DFT results

Ga3AlTeSe3 (P3m1, #156), +1% biaxial strain parallel to (0001); HSE06+D3; lattice parameter a 3.876 Å; c lattice constant 33.18 Å; calculated density 4.622 g/cc; mean nearest-neighbor separation 2.496 Å; distance from aluminum to the closest atom in its first coordination shell 2.480 Å; maximum distance from Al to its first-shell neighbors 2.612 Å
Al2InAs3 (Cmc21), +0.75% uniaxial strain along [001]; PBEsol; strain energy E_s 0.482 meV per atom; tension-positive uniaxial stress 0.900 GPa